Calculated properties

Task: estimate the r2SCAN+rVV10 result for 2H-MoS$_2$ (P63/mmc) doped on the Mo site to Zr/(Zr + Mo) = 12.5% (2.3×10²¹ cm⁻³) (layered bulk, ordered array of neutral dopants, undoped r2SCAN+rVV10 cell) (remark: not checked against measurements).
Answer: mean linear lattice strain if the cell were freed 0.585 %, lattice strain along c if the cell were freed -1.662 %, lattice strain perpendicular to c if the cell were freed 1.709 %, linear lattice strain per dopant density 2.54 Å³ and theoretical change in the band gap from the dopants' lattice strain alone -0.119 eV

Q: What does r2SCAN+rVV10 give for 2H-MoSe$_2$ (P63/mmc) doped on the Se site to F/(F + Se) = 6.25% (2.0×10²¹ cm⁻³) (bulk layered crystal, periodic array of neutral dopants, at the undoped r2SCAN+rVV10 lattice, site symmetry m) (remark: not checked against measurements; another form is close in energy, and other methods may prefer it)?
A: The mean linear lattice strain if the cell were freed is -0.358 %, the lattice strain along c if the cell were freed is -0.204 %, the lattice strain perpendicular to c if the cell were freed is -0.435 %, the linear lattice strain per dopant density is -1.78 Å³ and the theoretical change in the band gap from the dopants' lattice strain alone is -0.003 eV.

Q: What does r²SCAN give for InP:Y (F-43m, N_Y = 3.1×10²⁰ cm⁻³, 1.56% of In sites) (neutral dopants in a periodic supercell, undoped r2SCAN+rVV10 lattice parameters) (remark: not checked against measurements)?
A: The mean linear lattice strain if the cell were freed is 0.113 %, the linear lattice strain per dopant density is 3.69 Å³ and the theoretical change in the band gap from the dopants' lattice strain alone is -0.020 eV.

Q: What does r²SCAN give for BAs:Ge (F-43m, N_Ge = 5.7×10²⁰ cm⁻³, 1.56% of B sites) (neutral dopants in a periodic supercell, undoped r2SCAN lattice parameters) (remark: not checked against measurements)?
A: The mean linear lattice strain if the cell were freed is 0.295 %, the linear lattice strain per dopant density is 5.17 Å³ and the theoretical change in the band gap from the dopants' lattice strain alone is 0.009 eV.

Task: estimate the r²SCAN result for In2O3 (Ia-3) with Br on 1.04% of the O sites (4.8×10²⁰ cm⁻³) (periodic array of neutral dopants, at the undoped r2SCAN lattice) (remark: not checked against measurements).
Answer: mean linear lattice strain if the cell were freed 0.342 %, linear lattice strain per dopant density 7.18 Å³ and theoretical change in the band gap from the dopants' lattice strain alone -0.058 eV

Q: What does r²SCAN give for InP:As (F-43m, N_As = 3.1×10²⁰ cm⁻³, 1.56% of P sites) (neutral dopants in a periodic supercell, undoped r2SCAN+rVV10 lattice parameters) (remark: not checked against measurements)?
A: The mean linear lattice strain if the cell were freed is 0.053 %, the linear lattice strain per dopant density is 1.72 Å³ and the theoretical change in the band gap from the dopants' lattice strain alone is -0.009 eV.

Task: estimate the r²SCAN result for ZnO (space group P63mc) with 1.39% Lu occupancy of the Zn sites (5.9×10²⁰ Lu atoms per cm³) (neutral dopants in a periodic supercell, undoped r2SCAN lattice parameters) (remark: not checked against measurements).
Answer: mean linear lattice strain if the cell were freed 0.204 %, lattice strain along c if the cell were freed 0.099 %, lattice strain perpendicular to c if the cell were freed 0.257 %, linear lattice strain per dopant density 3.47 Å³ and theoretical change in the band gap from the dopants' lattice strain alone -0.007 eV

Q: What does r²SCAN give for the F-43m phase of InP with Ga-for-In substitution at 6.25% of the In positions (doping level 1.2×10²¹ cm⁻³) (neutral dopants in a periodic supercell, undoped r2SCAN+rVV10 lattice parameters) (remark: not checked against measurements)?
A: The mean linear lattice strain if the cell were freed is -0.479 %, the linear lattice strain per dopant density is -3.91 Å³ and the theoretical change in the band gap from the dopants' lattice strain alone is 0.084 eV.

Q: What does r²SCAN give for α-Ga$_2$O$_3$ (R-3c) doped with F on 1.04% of the O sites (6.5×10²⁰ cm⁻³) (neutral dopants in a periodic supercell, undoped r2SCAN lattice parameters) (remark: not checked against measurements)?
A: The mean linear lattice strain if the cell were freed is 0.180 %, the lattice strain along c if the cell were freed is 0.167 %, the lattice strain perpendicular to c if the cell were freed is 0.186 %, the linear lattice strain per dopant density is 2.77 Å³ and the theoretical change in the band gap from the dopants' lattice strain alone is -0.061 eV.

Task: estimate the r²SCAN result for 4H-SiC (P63mc) doped with manganese to 3.0×10²¹ cm⁻³ (6.25% of the carbon sites) (periodic array of neutral dopants, site beside 4 Si (hexagonal), at the undoped r2SCAN lattice, site symmetry m) (remark: not checked against measurements; another form is close in energy, and other methods may prefer it).
Answer: mean linear lattice strain if the cell were freed 0.757 %, lattice strain along c if the cell were freed 1.326 %, lattice strain perpendicular to c if the cell were freed 0.472 %, linear lattice strain per dopant density 2.50 Å³ and theoretical change in the band gap from the dopants' lattice strain alone -0.042 eV

Task: estimate the r²SCAN result for GaAlAs$_2$ (space group P-4m2) in which Mg replaces 3.12% of the Ga atoms (3.4×10²⁰ cm⁻³) (ordered alloy host at its undoped r2SCAN lattice constants, with a periodic neutral impurity array) (remark: not checked against measurements).
Answer: mean linear lattice strain if the cell were freed 0.079 %, lattice strain along c if the cell were freed 0.095 %, lattice strain perpendicular to c if the cell were freed 0.072 %, linear lattice strain per dopant density 2.32 Å³ and theoretical change in the band gap from the dopants' lattice strain alone -0.008 eV

Task: estimate the r²SCAN result for Zn$_2$SnO$_4$ (P$_{4122}$) containing 7.7×10²⁰ cm⁻³ substitutional Hf on Zn sites (3.12% site fraction) (q = 0 dopants repeated periodically, site bonded to 6 O, r2SCAN lattice constants of the undoped host) (remark: not checked against measurements).
Answer: mean linear lattice strain if the cell were freed 0.444 %, lattice strain along c if the cell were freed 0.491 %, lattice strain perpendicular to c if the cell were freed 0.421 %, linear lattice strain per dopant density 5.76 Å³ and theoretical change in the band gap from the dopants' lattice strain alone -0.057 eV

Q: What does r²SCAN give for GaSb:In (F-43m, N_In = 5.5×10²⁰ cm⁻³, 3.12% of Ga sites) (neutral dopants in a periodic supercell, undoped r2SCAN+rVV10 lattice parameters)?
A: The mean linear lattice strain if the cell were freed is 0.215 % and the linear lattice strain per dopant density is 3.91 Å³.